DFT results

Mo2Se3Te (Pm), W substituting for Mo (next to 2 Mo, 5 Se and 1 Te), 1 in 8; r2SCAN+D3(BJ); DOS near EF (about ±0.4 eV): 0.245 states/eV per atom
Ba2GeO2S2 (P2_1/m); DFT-HSE06; theoretical VBM–CBM gap: 4.10 eV